DFT results

An O atom (bonded to 2 In and 2 Ga; to 2 In and 1 Ga without the defect; 2.82 Å from the defect) at an O vacancy holding two H (charge +2; as one H on metal and a hydroxyl; the missing O was bonded to 1 In, 1 Ga and 1 Zn; nearest metals Ga at 1.6 Å, Zn at 2.0 Å, Zn at 3.0 Å, In at 3.0 Å and In at 3.6 Å) in InGaZnO4 (amorphous, low density, 5.24 g/cm³) was studied in LAK on r2SCAN geometries (remark: such values missed their lab check; a learned potential made the glass), where its ¹⁷O quadrupole coupling constant (C_Q) equals 2.78 MHz.